Computed values

bare α-Al2O3(0001), reaction Al(CF3COO)2* + CF3COOH(g) → Al(CF3COO)3* + H* (on O) at a top Al atom (originally bonded to 3 O), 1.37 nm² cell by RPBE//r2SCAN+rVV10 (remark: not checked against measurements; a state may be metastable) => ligand uptake energy (negative = exothermic) -0.92 eV
Cl-terminated m-HfO₂(1̄11) (9.2 Cl nm⁻²), reaction Hf(acac)3* + Cl* + Hacac(g) → Hf(acac)4* + HCl(g) at a top Hf atom (originally bonded to 4 O and 3 Cl), surface area of 1.31 nm² per cell by ωB97M-V//r2SCAN+rVV10 (remark: not checked against measurements; a state may be metastable; crowded by its periodic images; includes the strain of a crowded layer; may include a rearrangement of the surface) => ligand uptake energy (negative = exothermic) 0.11 eV
amorphous ZrF₄ (a-ZrF₄), reaction Zr* + F* + Al(CH3)3(g) → Zr(CH3)* + AlF(CH3)2(g) at a top Zr atom (originally bonded to 6 F), surface area of 1.39 nm² per cell by RPBE//r2SCAN+rVV10 (remark: not checked against measurements; one site of one small amorphous model) => ligand uptake energy (negative = exothermic) 0.29 eV
anatase TiO₂(101) without adsorbates, reaction Ti(acac)* + Hacac(g) → Ti(acac)2* + H* (on O) at a top Ti atom (originally bonded to 5 O), surface area of 1.55 nm² per cell by ωB97M-V//r2SCAN+rVV10 (remark: not checked against measurements; a state may be metastable) => ligand uptake energy (negative = exothermic) -1.09 eV
(101̄4) facet of NiCl₂, reaction Ni(tfac)* + Cl* + Htfac(g) → Ni(tfac)2* + HCl(g) (tfac = trifluoroacetylacetonate) at a top Ni atom (originally bonded to 5 Cl), surface area of 1.44 nm² per cell by ωB97M-V//r2SCAN+rVV10 (remark: not checked against measurements) => ligand uptake energy (negative = exothermic) 0.10 eV
amorphous SiO2 with 1.4 free OH per nm², reaction Si* + Hacac(g) → Si(acac)* + H* (on O) at a top Si atom (originally bonded to 4 O), 1.45 nm² cell by HSE06-D3(BJ)//r2SCAN+rVV10 (remark: not checked against measurements; one patch of a glass that a learned potential made; the site is in a strained three-membered ring; the surface is metastable, as it has a lower form) => ligand uptake energy (negative = exothermic) -1.56 eV
(0001) facet of LaF₃, reaction La* + F* + HCOOH(g) → La(HCOO)* + HF(g) at a top La atom (originally bonded to 9 F), surface area of 1.33 nm² per cell by rev-vdW-DF2//r2SCAN+rVV10 (remark: not checked against measurements) => ligand uptake energy (negative = exothermic) 0.05 eV
amorphous HfOF2, reaction HfCl2* + F* + HCl(g) → HfCl3* + HF(g) at a top Hf atom (originally bonded to 6 F), 1.39 nm² cell by ωB97M-V//r2SCAN+rVV10 (remark: not checked against measurements; one site of one small amorphous model) => ligand uptake energy (negative = exothermic) 0.29 eV
amorphous AlF₃ (a-AlF₃), reaction Al* + F* + Hacac(g) → Al(acac)* + HF(g) at a top Al atom (originally bonded to 5 F), surface area of 1.39 nm² per cell by HSE06-D3(BJ)//r2SCAN+rVV10 (remark: not checked against measurements; one site of one small amorphous model) => ligand uptake energy (negative = exothermic) -0.45 eV
HfF4(100), reaction Hf(C2H5)2* + F* + Zn(C2H5)2(g) → Hf(C2H5)3* + ZnF(C2H5)(g) at a top Hf atom (originally bonded to 6 F), 1.52 nm² cell by RPBE//r2SCAN+rVV10 (remark: not checked against measurements) => ligand uptake energy (negative = exothermic) 2.42 eV
amorphous AlOF (a-AlOF), reaction AlCl* + F* + HCl(g) → AlCl2* + HF(g) at a top Al atom (originally bonded to 4 F and 2 O), with surface reconstruction, 1.39 nm² surface cell by rev-vdW-DF2//r2SCAN+rVV10 (remark: not checked against measurements; a state may be metastable; one site of one small amorphous model) => ligand uptake energy (negative = exothermic) 0.45 eV
wurtzite-type ZnO(101̄0), clean surface, reaction Zn* + Hacac(g) → Zn(acac)* + H* (on O) at a top Zn atom (originally bonded to 3 O), surface area of 1.34 nm² per cell by r2SCAN+rVV10 (remark: not checked against measurements) => ligand uptake energy (negative = exothermic) -2.41 eV
fivefold-coordinated site on GaF₃(011̄2), reaction Ga* + PMe3(g) → Ga(PMe3)* at a top Ga atom (originally bonded to 5 F), surface area of 2.01 nm² per cell by rev-vdW-DF2//r2SCAN+rVV10 (remark: not checked against measurements) => ligand uptake energy (negative = exothermic) -2.37 eV
bixbyite-structure Y₂O₃(111) fluorinated to 3.1 F per nm², reaction Y(acac)* + F* + Sn(acac)2(g) → Y(acac)2* + SnF(acac)(g) at a top Y atom (originally bonded to 3 O and 3 F), surface area of 1.94 nm² per cell by rev-vdW-DF2//r2SCAN+rVV10 (remark: not checked against measurements; a state may be metastable) => ligand uptake energy (negative = exothermic) 0.05 eV
bare β-Ga2O3(010), reaction Ga(HCOO)* + HCOOH(g) → Ga(HCOO)2* + H* (on O) at a top Ga atom (originally bonded to 3 O), 1.37 nm² cell by rev-vdW-DF2//r2SCAN+rVV10 (remark: not checked against measurements; a state may be metastable; the surface is metastable, as it has a lower form) => ligand uptake energy (negative = exothermic) -2.40 eV
bixbyite-structure In₂O₃(111) fluorinated to 3.4 F per nm², reaction In(NMe2)2* + F* + Ga(NMe2)3(g) → In(NMe2)3* + GaF(NMe2)2(g) at a top In atom (originally bonded to 3 O and 3 F), surface area of 1.78 nm² per cell by ωB97M-V//r2SCAN+rVV10 (remark: not checked against measurements; a state may be metastable) => ligand uptake energy (negative = exothermic) 0.70 eV
fivefold-coordinated site on ScF₃(100), reaction ScBr* + F* + HBr(g) → ScBr2* + HF(g) at a top Sc atom (originally bonded to 5 F), surface area of 1.62 nm² per cell by ωB97M-V//r2SCAN+rVV10 (remark: not checked against measurements; a state may be metastable) => ligand uptake energy (negative = exothermic) 0.02 eV
amorphous HfF₄ (a-HfF₄), reaction HfBr2* + F* + HBr(g) → HfBr3* + HF(g) at a top Hf atom (originally bonded to 6 F), surface area of 1.39 nm² per cell by ωB97M-V//r2SCAN+rVV10 (remark: not checked against measurements; a state may be metastable; one site of one small amorphous model) => ligand uptake energy (negative = exothermic) 0.44 eV
clean MgO(100) surface, reaction Mg* + iPrOH(g) → Mg(OiPr)* + H* (on O) at a top Mg atom (originally bonded to 5 O), surface area of 1.41 nm² per cell by HSE06-D3(BJ)//r2SCAN+rVV10 (remark: not checked against measurements; a state may be metastable) => ligand uptake energy (negative = exothermic) 0.27 eV
fluorinated monoclinic HfO2(-111), with 18.3 F per nm², reaction Hf(HCOO)3* + F* + HCOOH(g) → Hf(HCOO)4* + HF(g) at a top Hf atom (originally bonded to already come out onto the surface, 6.3 Å from its site, and has 6 F), in a rebuilt form of the surface, 1.31 nm² cell by HSE06-D3(BJ)//r2SCAN+rVV10 (remark: not checked against measurements; the surface has many rebuilt forms, and lower ones may exist; the surface is metastable, as it has a lower form) => ligand uptake energy (negative = exothermic) -0.32 eV
(101̄4) facet of CoCl₂, reaction Co(C2H5)* + Cl* + C2H6(g) → Co(C2H5)2* + HCl(g) at a top Co atom (originally bonded to 5 Cl), surface area of 1.49 nm² per cell by r2SCAN+rVV10 (remark: not checked against measurements; another spin state is close in energy; its electronic state is in doubt) => ligand uptake energy (negative = exothermic) 1.81 eV
(011̄2) facet of InF₃, reaction In* + F* + HBr(g) → InBr* + HF(g) at a top In atom (originally bonded to 6 F), surface area of 1.17 nm² per cell by HSE06-D3(BJ)//r2SCAN+rVV10 (remark: not checked against measurements) => ligand uptake energy (negative = exothermic) -0.66 eV
(110) facet of ZnF₂, reaction Zn* + CO(g) → Zn(CO)* at a top Zn atom (originally bonded to 5 F), surface area of 1.65 nm² per cell by ωB97M-V//r2SCAN+rVV10 (remark: not checked against measurements) => ligand uptake energy (negative = exothermic) -0.56 eV